Computed values

reaction Ir(MeCp)(cod)* + O* → Ir(cod)* + cyclo[C(CH3)(O)CHCHCHCH]* on Ir(111), cod: 1,5-cyclooctadiene
functional: rev-vdW-DF2
remark: this method missed its lab check; the path may rise further; only an estimate, as no saddle converged
activation barrier from the separately adsorbed reactants: 0.48 eV